1. monoclinic HfO2 (P21/c), Ta on Hf's site next to interstitial N, charge +1, spin 1/2, about C1 symmetry: PBEsol on HSE06 geometries (remark: this charge is never the stable one) net spin on all the Hf atoms 0.03 electrons, net spin on all the N atoms 0.47 electrons, net spin on all the O atoms 0.51 electrons, net spin on all the Ta atoms -0.01 electrons
2. Si$_4$O$_5$N$_2$ layer on the (001) surface of silicon, Si dangling bond (backed by three Si, a model of the Pb1 centre) with added F (charge 0; 0.4 Å into the Si from the interface; nearest its centre are F at 0.8 Å, Si at 0.8 Å and Si at 2.6 Å) in a stack: PBEsol on HSE06 geometries (remark: atoms' shifts narrowly missed their lab check; one small model of the interface) initial-state Si 2p binding-energy shift caused by the defect (one atom 0.8 Å from the defect's centre) 0.86 eV, initial-state Si 2p binding-energy shift caused by the defect (one atom 2.6 Å from the defect's centre) 0.02 eV, initial-state Si 2p binding-energy shift caused by the defect (one atom 2.7 Å from the defect's centre) -0.06 eV, initial-state O 1s binding-energy shift caused by the defect (one atom 2.8 Å from the defect's centre) -0.07 eV, initial-state Si 2p binding-energy shift caused by the defect (one atom 2.8 Å from the defect's centre) 0.01 eV, initial-state O 1s binding-energy shift caused by the defect (one atom 3.1 Å from the defect's centre) 0.05 eV